Calculated properties

According to MACE-MPA-0+D3(BJ) (machine-learned potential), C2 Si1 Zr1 [#156] has a lowest q = 0 optical phonon frequency ν_opt (minus sign if imaginary) of -68.96 1/cm. In the lab, unstrained Al1 N1 (P63mc) shows an electronic permittivity of 4.6. At the DFT (PBEsol) level, Al1 N1 (ε_[11-20] = -1.6%, uniaxial) shows a lowest q = 0 optical phonon frequency ν_opt (minus sign if imaginary) of 230.2 1/cm and a direction-averaged optical dielectric constant of 4.553. At the MACE-MPA-0 (machine-learned potential) level, Au1 Zr2 [#139] shows a lowest q = 0 optical phonon frequency ν_opt (minus sign if imaginary) of 90.17 1/cm. According to DFT (LDA), a sheet of BiSbS3 (+1.6% biaxial strain in its plane) has a lowest q = 0 optical phonon frequency ν_opt (minus sign if imaginary) of 51.10 1/cm. According to PET-MAD-S 1.6 (machine-learned potential), Al1 La1 N4 Sc2 [#119] has a lowest q = 0 optical phonon frequency ν_opt (minus sign if imaginary) of -303.7 1/cm. According to DFT (PBEsol), TiSiC2 [R3m] (-0.8% uniaxial strain along [0001]) has a lowest q = 0 optical phonon frequency ν_opt (minus sign if imaginary) of 165.6 1/cm. At the SevenNet-l3i5 (machine-learned potential) level, HfGeO4 [I-4m2] shows a lowest q = 0 optical phonon frequency ν_opt (minus sign if imaginary) of 126.3 1/cm. According to MACE-MPA-0 (machine-learned potential), Cd1 H2 O4 Si1 [#6] has a lowest q = 0 optical phonon frequency ν_opt (minus sign if imaginary) of 139.9 1/cm.